Calculated properties

elementary step SiH3F* + * → SiH3* + F* on TaSi2(10-12) with Si termination by rev-vdW-DF2 → F-Si distance in the transition state (breaking bond) 2.09 Å, magnitude of the transition state's imaginary frequency (rigid slab) 168 cm-1, net Bader charge on the adsorbate in the transition state -1.07 e, zero-point correction to the forward barrier -0.04 eV
elementary step SiHF2* + * → SiHF* + F* on Mo3Si(110) with Si termination by rev-vdW-DF2 → F-Si distance in the transition state (breaking bond) 2.11 Å, magnitude of the transition state's imaginary frequency (rigid slab) 132 cm-1, net Bader charge on the adsorbate in the transition state -0.86 e, zero-point correction to the forward barrier -0.02 eV